{"compound": "H2TeO3", "space_group": "P1, no. 1", "method": "r2SCAN", "V/N [Å3/atom]": 11.1}